DFT results

compound & symmetry & system & theory & remark & result \\
\hline
CsCl-type RuTi & - & Ni_Ti, 1-in-16 replacement & DFT (PBEsol) & - & density of states within about 0.4 eV of the Fermi level 0.442 states/eV per atom; spin polarisation near the Fermi level -8.80 %; net spin moment of the cell 1.333 μB; largest spin moment on one atom 0.604 μB \\
Cu3Au-type Ir3V & - & As_Ir, doped with 4.17% arsenic & DFT (r2SCAN) & - & density of states within about 0.4 eV of the Fermi level 0.677 states/eV per atom \\
AlSr2O4 & I4/mmm & (001) face, thickness t = 6.2 Å & HISS & - & density of states within about 0.2 eV of the Fermi level 0.721 states/eV per atom \\
GaTi2 & I4/mmm & Sn_Ga, 1-in-9 replacement & DFT (PBEsol) & - & density of states within about 0.4 eV of the Fermi level 0.909 states/eV per atom \\
Al2CuZn2Te6 & P1 & - & DFT (r2SCAN) & - & density 5.166 g/cm³; mean distance to the nearest neighbour 2.591 Å; lattice constant a 7.353 Å; lattice constant b 7.371 Å; lattice constant c 8.038 Å; mean distance from Zn to its 4 nearest neighbours 2.645 Å \\
Sn4AgAu & C2/m & As_Sn, 1-in-16 replacement & r²SCAN+rVV10 & - & density of states within about 0.4 eV of the Fermi level 0.390 states/eV per atom \\
Hf3In4 & P4/mbm & (110) surface, 14.3 Å film & DFT (r2SCAN) & - & work function 4.14 eV \\
Al2Zr2Si2C5 & R-3m & Ga_Al, doped with 12.5% gallium & DFT (r2SCAN) & - & lattice constant a 3.281 Å; lattice constant c 40.76 Å; mean distance from the doped site to its 3 nearest neighbours 1.939 Å; change in volume per atom 0.395 % \\
MoZrTi2Se8 & C2/m & ultrathin sheet, N = 2 layers & r²SCAN+rVV10 & - & net magnetic moment 0.18 μB/atom \\
Cu4TiMg & F-43m & - & DFT (PBEsol) & - & density of states within about 0.4 eV of the Fermi level 0.684 states/eV per atom \\
AlAg4Mg3 & R-3m & Mg_Ag^{0} (8-fold site), 32-atom simulation cell, with respect to the elemental phases & hybrid DFT (HSE06) & doubtful: it includes the strain energy of another functional's geometry & formation energy 0.68 eV \\
Al4Cu3Ti7 & P4mm & Nb_Ti (site 3 of 7), doped with 14.3% niobium & MS1 & - & density of states within about 0.4 eV of the Fermi level 0.831 states/eV per atom \\